compound & space group & system & theory & remark & surface energy [J/m²] & experimental value \\
\hline
C$_4$NbSi$_2$W & P3m1, No. 156 & (11$\bar{2}$0) surface plane, 6.3 Å film & vdW-DF2 & doubtful: it includes the strain energy of another functional's geometry & 1.62 & - \\
Pb$_2$SnS$_3$ (lead tin sulfide) & Imm2, No. 44 & (100) surface plane, 8.3 Å film & sX-LDA & doubtful: it includes the strain energy of another functional's geometry & 0.36 & - \\
Hf-Pd-Al compound HfPd$_8$Al$_2$ & Immm, No. 71 & (010) surface plane, 10.3 Å film & HSE06 hybrid DFT & doubtful: it includes the strain energy of another functional's geometry & 1.78 & - \\
Ti-Pd-Al compound TiPd$_4$Al$_3$ & R$\bar{3}$m, No. 166 & (11$\bar{2}$0) surface plane, 4.3 Å film & HSE06 hybrid DFT & doubtful: it includes the strain energy of another functional's geometry & 1.46 & - \\
Rh-Co-Ni compound RhCo$_2$Ni & I4/mmm, No. 139 & (100) surface plane, 7.1 Å film & SevenNet-l3i5 (machine-learned potential) & - & 2.61 & - \\
Pd3Au2Al & Cmmm & (010) surface, 12.4 Å film & GGA-PBEsol & - & 1.67 & - \\
Ga$_3$NPSb & P3m1, No. 156 & (11$\bar{2}$0) surface plane, 7.5 Å film & r2SCAN+SOC & - & 0.15 & - \\
Cu-Al compound CuAl$_5$ & P4/mmm, No. 123 & (101) surface plane, 5.4 Å film & SevenNet-0 (machine-learned potential) & - & 0.78 & - \\
α-Ti & P63/mmc & (10-11) surface, 6.6 Å film & MEAM (force field) & - & 2.35 & Ti (P63/mmc): mean surface energy = 1.7 J/m² \\
NiAs-type NiPo & - & (10$\bar{1}$0) surface plane, 7.2 Å film & DFT-LDA & - & 0.82 & - \\
Cs-Ga compound Cs$_2$Ga$_3$ & I4/mmm, No. 139 & (101) surface plane, 5.8 Å film & r2SCAN meta-GGA & - & 0.15 & - \\
orthorhombic CsMnO$_4$ & - & (001) surface plane, 4.0 Å film & HSE06 hybrid DFT & - & 0.08 & - \\
Ag$_2$GeSSe$_2$ & Cmc2$_1$, No. 36 & (100) surface plane, 12.1 Å film & r2SCAN meta-GGA & - & 0.13 & - \\
C$_2$N$_2$Nb$_3$Ti & I4/mmm, No. 139 & (100) surface plane, 6.6 Å film & GGA-PBEsol & - & 1.62 & - \\
Rh-Cu compound Rh$_4$Cu & I4/m, No. 87 & (110) surface plane, 12.6 Å film & r2SCAN+SOC & - & 2.65 & - \\
CsGeS$_5$Ta & P$\bar{1}$, No. 2 & (100) surface plane, 13.2 Å film & r2SCAN meta-GGA & - & 0.24 & - \\
Pt4Ag & C2/m & (110) surface, 7.8 Å film & EAM (force field) & - & 2.26 & - \\
Zn-Al compound ZnAl$_3$ & C2/m, No. 12 & (010) surface plane, 7.0 Å film & r2SCAN meta-GGA & - & 0.98 & - \\
CN$_2$NbTi$_2$ & I4mm, No. 107 & (110) surface plane, 4.3 Å film & GGA-PBEsol & - & 1.65 & - \\
Ca4Mg & I4/m & (101) surface, 11.1 Å film & PBEsol+D3(BJ) & doubtful: it includes the strain energy of another functional's geometry & 0.78 & - \\
Ag$_2$O$_4$Se & Fddd, No. 70 & (001) surface plane, 6.3 Å film & GGA-PBEsol & - & 0.34 & - \\
cubic AgCl$_6$Cs$_2$Fe & - & (110) surface plane, 14.3 Å film & AM05 & not the ground state; doubtful: it includes the strain energy of another functional's geometry & 0.19 & - \\
Sr3PbTe4 & P4/mmm & (110) surface, 9.8 Å film & vdW-DF2 & doubtful: it includes the strain energy of another functional's geometry & 0.33 & - \\
huanzalaite (MgO$_4$W) & - & (001) surface plane, 9.9 Å film & LAK & doubtful: it includes the strain energy of another functional's geometry & 1.27 & - \\